1. β-gallium(III) oxide [C2/m], Pb atom occupying a Ga lattice site (PbGa), charge 0, spin 1/2, on the Ga site with 6 O at a mean 2.00 Å, about Cs symmetry, nucleus: Ga with 6 O at 1.92 to 2.08 Å, 6.13 Å from the atom with the most spin, mean of 2 alike: hybrid DFT (HSE06) (remark: this charge is never the stable one; the isotropic part lacks core polarization) gallium-69 hyperfine parameter along the principal axis of weakest coupling 10.9 MHz, middle principal value of A(⁶⁹Ga) by magnitude 11.0 MHz, largest-magnitude principal value of the ⁶⁹Ga hyperfine tensor 11.5 MHz
2. 2-atom Zn nucleus on a Co(0001) substrate, lowest form found, unreacted with the surface: RPBE (remark: the same calculation in r2SCAN+rVV10 missed its lab check) per-atom dissociation energy of the supported cluster into isolated adatoms 0.01 eV, reaction energy for cluster(N) → cluster(N−1) + isolated adatom, all adsorbed 0.03 eV, E_form per atom (vs. bulk metal) -0.19 eV, E_b/n relative to isolated gas-phase atoms (positive = bound) 0.93 eV
3. the fcc Cu(111) / L12 Ni3Si(111) junction, listed from the bottom up, matched at 4:1 surface cells, strained by up to 1.6%, close-packed rows parallel: RPBE (remark: the same calculation in r2SCAN missed its lab check; an idealized interface) adhesion work of Ni3Si atop Cu 2.54 J m-2
4. reaction Ir(EtCp)* + H* → Ir* + EtCpH* on Ir(100), EtCpH: 1-ethylcyclopentadiene: rev-vdW-DF2 (remark: this method missed its lab check; only an estimate, as no saddle converged) E_act vs. separately adsorbed reactants 3.07 eV